TiPd2SiGe [I4mm]; r²SCAN; mass per unit volume 7.588 g/cm3; average distance from each atom to its closest neighbor 2.459 Å; Pd–neighbour distance averaged over the 8 closest atoms 2.593 Å
Pb2Zr3O8 [C2/m]; HSE06; mass per unit volume 6.373 g/cm3; average distance from each atom to its closest neighbor 2.119 Å; lattice constant a 12.68 Å; b lattice parameter 6.448 Å; c lattice constant 5.542 Å; conventional unit-cell parameter β 110.2 degrees
V2WPd12 [I4/m]; r²SCAN; mass per unit volume 11.83 g/cm3; average distance from each atom to its closest neighbor 2.703 Å; lattice constant a 6.207 Å; c lattice constant 11.38 Å; V–neighbour distance averaged over the 12 closest atoms 2.732 Å; W–neighbour distance averaged over the 12 closest atoms 2.736 Å
ZrTi5BSb2 [Amm2]; r²SCAN; mass per unit volume 6.202 g/cm3; average distance from each atom to its closest neighbor 2.565 Å; lattice constant a 3.619 Å; b lattice parameter 12.33 Å; c lattice constant 7.019 Å; Ti–neighbour distance averaged over the 2 closest atoms 2.526 Å
Sc6As2SeS3 [C2]; r²SCAN; mass per unit volume 4.311 g/cm3; average distance from each atom to its closest neighbor 2.627 Å; lattice constant a 6.548 Å; b lattice parameter 11.32 Å; c lattice constant 6.553 Å; conventional unit-cell parameter β 109.4 degrees
ScInLa2Se6 [Pm]; HSE06; mass per unit volume 5.380 g/cm3; average distance from each atom to its closest neighbor 2.718 Å; lattice constant a 6.190 Å; b lattice parameter 4.309 Å; c lattice constant 10.55 Å; conventional unit-cell parameter β 90.69 degrees
SrCa3AgPd3 [Pmm2]; r²SCAN; mass per unit volume 5.615 g/cm3; average distance from each atom to its closest neighbor 3.070 Å; lattice constant a 5.108 Å; b lattice parameter 5.126 Å; c lattice constant 7.173 Å; Pd–neighbour distance averaged over the 14 closest atoms 3.326 Å
LaY3AgAu [I4/mmm]; GGA-PBEsol; mass per unit volume 7.555 g/cm3; average distance from each atom to its closest neighbor 3.149 Å; lattice constant a 5.044 Å; c lattice constant 24.55 Å; Ag–neighbour distance averaged over the 8 closest atoms 3.080 Å; Au–neighbour distance averaged over the 8 closest atoms 3.080 Å
Zr5Se3S [Cm]; r²SCAN; mass per unit volume 6.143 g/cm3; average distance from each atom to its closest neighbor 2.714 Å; lattice constant a 14.66 Å; b lattice parameter 3.635 Å; c lattice constant 10.21 Å; conventional unit-cell parameter β 133.9 degrees
Zn2ZrSn3O10 [Cm]; HSE06; mass per unit volume 5.809 g/cm3; average distance from each atom to its closest neighbor 2.002 Å; lattice constant a 10.33 Å; b lattice parameter 3.931 Å; c lattice constant 10.39 Å; conventional unit-cell parameter β 90.88 degrees
LaSiO3F [P-62m]; r²SCAN; mass per unit volume 4.687 g/cm3; average distance from each atom to its closest neighbor 1.833 Å; lattice constant a 7.241 Å; c lattice constant 5.476 Å; Si–neighbour distance averaged over the 3 closest atoms 1.571 Å
Fe8Pt [I4/mmm]; GGA-PBEsol; mass per unit volume 10.15 g/cm3; average distance from each atom to its closest neighbor 2.415 Å; lattice constant a 8.564 Å; c lattice constant 2.863 Å; Fe–neighbour distance averaged over the 12 closest atoms 2.587 Å
Cu4PtAg4 [I4/mmm]; r²SCAN; mass per unit volume 11.14 g/cm3; average distance from each atom to its closest neighbor 2.682 Å; lattice constant a 8.390 Å; c lattice constant 3.731 Å; Pt–neighbour distance averaged over the 12 closest atoms 2.697 Å; Cu–neighbour distance averaged over the 12 closest atoms 2.733 Å
Mg2ZnNiO4 [Pm]; r²SCAN; mass per unit volume 4.204 g/cm3; average distance from each atom to its closest neighbor 1.964 Å; Zn–neighbour distance averaged over the 4 closest atoms 1.984 Å; Ni–neighbour distance averaged over the 4 closest atoms 1.970 Å
Ta2NiPd11Al2 [I4/mmm]; r²SCAN; mass per unit volume 11.66 g/cm3; average distance from each atom to its closest neighbor 2.718 Å; lattice constant a 5.494 Å; c lattice constant 15.53 Å; Pd–neighbour distance averaged over the 12 closest atoms 2.749 Å; Ni–neighbour distance averaged over the 12 closest atoms 2.718 Å
Cu4Al4TeSe3S4 [P1]; r²SCAN; mass per unit volume 4.317 g/cm3; average distance from each atom to its closest neighbor 2.338 Å; lattice constant a 5.504 Å; b lattice parameter 5.504 Å; c lattice constant 10.85 Å; Se–neighbour distance averaged over the 4 closest atoms 2.411 Å
InGa5Al2As8 [C2]; HSE06; mass per unit volume 4.915 g/cm3; average distance from each atom to its closest neighbor 2.466 Å; lattice constant a 8.113 Å; b lattice parameter 11.45 Å; c lattice constant 8.120 Å; conventional unit-cell parameter β 90.00 degrees
Fe4GaSn2Ge [I4mm]; GGA-PBEsol; mass per unit volume 9.559 g/cm3; average distance from each atom to its closest neighbor 2.538 Å; lattice constant a 4.190 Å; c lattice constant 23.88 Å; Ga–neighbour distance averaged over the 8 closest atoms 2.580 Å; Sn–neighbour distance averaged over the 8 closest atoms 2.610 Å
Zr6Co6Li2Ni [Immm]; r²SCAN; mass per unit volume 7.024 g/cm3; average distance from each atom to its closest neighbor 2.432 Å; lattice constant a 5.208 Å; b lattice parameter 7.342 Å; c lattice constant 12.04 Å; Li–neighbour distance averaged over the 4 closest atoms 2.493 Å
Ni2SiGe [P21]; r²SCAN; mass per unit volume 7.572 g/cm3; average distance from each atom to its closest neighbor 2.355 Å; Si–neighbour distance averaged over the 7 closest atoms 2.433 Å; Ge–neighbour distance averaged over the 7 closest atoms 2.472 Å
Mn2CoFe3 [P-3m1]; GGA-PBEsol; mass per unit volume 8.646 g/cm3; average distance from each atom to its closest neighbor 2.396 Å; lattice constant a 3.935 Å; c lattice constant 4.818 Å; Co–neighbour distance averaged over the 8 closest atoms 2.408 Å; Mn–neighbour distance averaged over the 8 closest atoms 2.410 Å
Na2LiLu3Rh3Sb3 [Imm2]; r²SCAN; mass per unit volume 9.400 g/cm3; average distance from each atom to its closest neighbor 2.847 Å; lattice constant a 4.703 Å; b lattice parameter 14.11 Å; c lattice constant 6.667 Å; Li–neighbour distance averaged over the 8 closest atoms 2.845 Å
Cs3RbTe2Cl8Br4 [P-4m2]; HSE06; mass per unit volume 3.476 g/cm3; average distance from each atom to its closest neighbor 2.866 Å; lattice constant a 7.722 Å; c lattice constant 10.76 Å; Cs–neighbour distance averaged over the 12 closest atoms 3.853 Å; Rb–neighbour distance averaged over the 12 closest atoms 3.820 Å
BaSrO4 [Pmmm]; HSE06; mass per unit volume 4.732 g/cm3; average distance from each atom to its closest neighbor 1.870 Å; Sr–neighbour distance averaged over the 8 closest atoms 2.659 Å; Ba–neighbour distance averaged over the 8 closest atoms 2.662 Å